First-principles data

HfN in No. 225, vacancy-mediated Sb diffusion, substituting for N, as a complex with a vacant N site by RPBE on r2SCAN geometries (remark: not checked against measurements; activation energies built on it missed their lab check) => barrier to long-range 3D migration 2.93 eV, highest saddle-point energy for solute jumps, relative to the most stable solute–vacancy pair 2.93 eV
m-ZrO₂, Ge–Ge defect pair (GeZr–GeZr), charge +1, spin 1/2, about Ci symmetry, nucleus: Zr with 7 O at 2.01 to 2.31 Å, 2.26 Å from the atom with the most spin, mean of 2 alike by hybrid DFT (HSE06) => ⁹¹Zr nuclear quadrupole coupling constant (NQCC) -35.3 MHz, η_EFG 0.22, site spin magnetisation (Voronoi-cell integration) -0.002 electrons, s-orbital spin population in the atom's PAW sphere -0.001 electrons, integrated d spin density inside the atomic PAW sphere -0.003 electrons
the reaction AlH2F* → AlH2* + F* on Al-terminated NiAl(100) by harmonic transition-state theory on optB88-vdW//rev-vdW-DF2 (remark: the same calculation in rev-vdW-DF2 missed its lab check on barriers) => log10 of the rate constant of the forward reaction in s⁻¹ at 200 °C 8.5, log10 of the rate constant of the forward reaction in s⁻¹ at 300 °C 9.2, log10 of the rate constant of the forward reaction in s⁻¹ at 400 °C 9.7, log₁₀(k_−1/s⁻¹), reverse step, per site with θ = 1 for each reacting adsorbate, T = 300 °C 7.3, log10 γ at 300 °C, γ = reaction probability per gas-surface collision 0.0
hydroxylated monoclinic HfO₂(1̄11) surface (2.3 terminal OH/nm², 2.3 bridging OH/nm²), surface Hf atom (bonded to 6 O; 2.1 Å below the adsorbate-free surface's top heavy atom) beside reacted Ta(NtBu)(NEt2)3 (turned into C16H40N4Ta (with H from the slab, on O)), θ = 0.57 nm⁻² by r2SCAN ΔSCF on r2SCAN+rVV10 geometries (remark: its lab check passed, but had no case like this; other products may be lower; less sure for a transition metal in a compound) => initial-state Hf 4f7/2 chemical shift referenced to the substrate signal 0.15 eV
Tl-substituted InAs (F-43m, 1.56% Tl occupancy on the In site, 2.8×10²⁰ cm⁻³), regular array of uncharged dopant atoms, r2SCAN+rVV10-optimized cell of the undoped host, spin-orbit effects omitted by TASK on r2SCAN geometries (remark: the same calculation in HSE06 missed its lab check) => computed Δ(EC − EV) on doping for the host-like band edges -0.038 eV
amorphous Zr2Al2O7, reaction Al-O + H2 → Al-H + H-O of one molecule with one Al-O bond, lowest found in a search over such bonds by PBE0-D3(BJ) on r2SCAN+rVV10 geometries (remark: barely checked against measurements; a learned potential made the glass; probably about 0.2 eV too low, to judge by coupled cluster on molecules; the search is unsure in glasses with a metal) => ETS (vs. free gas + empty glass) 1.12 eV
2×1-reconstructed Ge(100) with each dimer atom terminated by one H, reaction Ge-H* + ZrCl4 → Ge-Cl* + ZrHCl3 (ligand's swap with surface hydrogen), lateral cell area of 1.28 nm² by ωB97M-V//r2SCAN+rVV10 (remark: not checked against measurements) => Ea (relative to the adsorbed state) 1.35 eV, apparent barrier referenced to separated reactants 0.66 eV, barrier for the back reaction of the adsorbed products 0.26 eV, overall energy barrier including desorption (largest rise from any state to a later one) 1.97 eV
Y-substituted BaZrO₃ perovskite (2 Y replacing Ba, 1 Ba vacancy, 8-f.u. cell), minimum-energy configuration among those tried, full stress relaxation, space group 25, pseudocubic axes a ≤ b ≤ c by r2SCAN+rVV10 (remark: not checked against measurements; includes local shifts around the defects) => mean polar off-centring of zirconium along the a axis 0.083 Å, mean Zr polar displacement along the b axis 0.000 Å, polar displacement parallel to c averaged over zirconium sites 0.000 Å
W/o-HfO₂/W stack in short circuit ((001)-oriented Pca2_1 film, (110)-oriented metal), 8 cation planes thick, bcc W strained to fit the film, abrupt single-domain model, polarization counted from cubic fluorite, with 1 O removed for each outermost cation at its top interface, polarized toward the top interface by r2SCAN+rVV10 (remark: not checked against measurements) => top-interface CBO shift from the stoichiometric-interface value -1.68 eV
gaseous Rh(NMe2)3, name: tris(dimethylamido)rhodium by binary-encounter-Bethe (BEB) theory on G0W0 levels//ωB97X-D3(BJ) (remark: not checked against measurements) => total electron impact ionisation cross-section at 8 eV 0.362 Å², total electron impact ionisation cross-section at 10 eV 2.06 Å², total electron impact ionisation cross-section at 12 eV 3.88 Å², total electron impact ionisation cross-section at 15 eV 7.46 Å², total electron impact ionisation cross-section at 20 eV 15.0 Å², total electron impact ionisation cross-section at 30 eV 25.4 Å²
Ni3Si in Pm-3m, dissolved Ag, rich limits set by the pure elements or spontaneous vacancies, ignoring other compounds by PBEsol on r2SCAN geometries (remark: not checked against measurements) => activation energy for interstitial diffusion at equilibrium under Ni-rich conditions, referenced to the most stable site 5.25 eV, activation energy for interstitial diffusion at equilibrium under Si-rich conditions, referenced to the most stable site 5.64 eV
Ir(111)-(2×2) with 0.25 ML of O in fcc sites, W atom (bonded to O and 4 Cl, and to O of the surface) of intact adsorbed WOCl4, θ = 0.98 nm⁻² by r2SCAN ΔSCF on r2SCAN+rVV10 geometries (remark: its lab check passed, but had no case like this; partly dissociated, with a bond stretched by over 18%; its calibration, in a metal, may not carry over; at best metastable, as a reacted form is lower; a bond of the surface opens; less sure for a transition metal in a compound) => W 4f7/2 core-level binding energy (CLBE, Fermi-level reference, aligned to one measured peak) 33.57 eV
ZnEt2 adsorbed on fluorinated MgO(111), with 13.1 bridging F per nm², adsorbed without dissociation, 1.09/nm² by rev-vdW-DF2//r2SCAN+rVV10 (remark: not checked against measurements) => adsorption energy E_ads (negative = exothermic) -0.35 eV
wurtzite InN in No. 186, Ca dopant on an In site (CaIn) by DD-RSH-CAM (remark: an unsure finite-size correction; this method missed its lab check) => (0/-) charge transition level above the VBM 0.36 eV, (0/-) charge transition level below the CBM 0.32 eV
the reaction SiI3OCH3* → CH3O* + SiI3* on Si-terminated HfSi(210) (axes b < c < a) by RPBE//rev-vdW-DF2 (remark: an adsorbate has partly split; the path may rise further; it probably has a faster way to split; only an estimate, as no saddle converged) => ETS − EIS, with the adsorbed reactant as initial state 0.37 eV
theta-Al₂O₃ in No. 12, Ga–H defect pair (Ga_Al–Hᵢ), charge -1, C1 symmetry, local vibrational mode: the highest of 3, an asymmetric Al-H-Al stretch by DFT (r2SCAN) => ν_harm 2072 1/cm, harmonic vibrational frequency of the deuterated defect (H → D) 1483 1/cm
WN in No. 221, bound C–vacancy pair, with the vacancy on the N site,, relative to the defect-free crystal, C adjacent to 4 W, CH₄ as C source and H₂ as by-product, pure N as reservoir for the removed N by RPBE on rescaled r2SCAN geometries (remark: not checked against measurements) => E_sol (no ZPE) 3.04 eV, ΔE_sol (with r2SCAN ZPE correction) 2.52 eV
wurtzite AlN in P63mc, B on Al's site next to interstitial H, charge 0, spin 1/2, about Cs symmetry, nucleus: Al with 4 N at 1.89 to 1.96 Å, 3.28 Å from the atom with the most spin by hybrid DFT (HSE06) (remark: this charge is never the stable one; the isotropic part lacks core polarization) => smallest-magnitude principal value of the ²⁷Al hyperfine tensor 66.0 MHz, intermediate-magnitude principal component of A(²⁷Al) 66.0 MHz, aluminum-27 A-tensor principal value with the largest magnitude 75.9 MHz
H-terminated Ge(001)-(2×1) except at the reaction site, reaction SiH3CH3(g) → SiH2CH3* + H* (dissociative adsorption; SiH2CH3 goes to the Ge atom and H to the Sn atom) at the two atoms of one dimer (bare Ge and bare Sn), lateral cell area of 2.56 nm² by RPBE//r2SCAN+rVV10 (remark: not checked against measurements) => adsorption energy before reaction, E(adsorbed) − E(separated) 0.23 eV, E(product) − E(separated reactants) -0.51 eV
bimolecular gas-phase abstraction step NH₂ + IrH(CO)₄ → NH₃ + Ir(CO)₄ by PBE0-D3(BJ)//ωB97X-D3(BJ) (remark: the same calculation in ωB97M-V missed its lab check on activation energies; strong spin-orbit coupling is left out) => enthalpy of activation at 298 K (doublet pathway, from separated reactants) -8.0 kJ/mol
gaseous HNO, name: nitroxyl by G0W0@ωB97X-D3(BJ)//ωB97X-D3(BJ) (remark: not checked against measurements) => IE of occupied level 4, numbered from the top with degenerate levels merged 24.2 eV, IE of occupied level 5, numbered from the top with degenerate levels merged 36.1 eV
amorphous form of In₂O₃, O atom (bonded to 4 In; 2.94 Å from the defect) at interstitial H (charge -1; as a hydroxyl; nearest metals In at 2.6 Å, In at 2.7 Å, In at 2.9 Å, In at 3.2 Å and In at 3.2 Å) by LAK on r2SCAN geometries (remark: such values missed their lab check; a learned potential made the glass; metals trap two of the electrons, and in HSE06 such forms are almost never as stable as charge +1; includes a lasting rearrangement of the glass) => ¹⁷O quadrupolar coupling constant C_Q 2.34 MHz
polar orthorhombic (Pca21) HfO₂ with Mg on 6.25% of the cation sites and Nb on 12.5% of the cation sites, zero stress, one Hf₂₆Nb₄Mg₂O₆₄ special quasirandom structure (SQS) by DFT (r2SCAN) (remark: not checked against measurements) => computed energy gap (counting any defect levels) 3.27 eV
HfZrO₄ in No. 7, F–Y defect pair (FO–YZr), polar orthorhombic phase, Hf and Zr in alternate (001) planes, charge +1, spin 1/2, on the O site with 1 Hf and 2 Zr at a mean 2.11 Å, about C1 symmetry, nucleus: Zr with 7 O at 1.99 to 2.27 Å, 3.11 Å from the atom with the most spin by hybrid DFT (HSE06) (remark: a lower, rearranged state exists; the isotropic part lacks core polarization) => ⁹¹Zr anisotropic hyperfine coupling constant b (A∥ = a + 2b) -0.28 MHz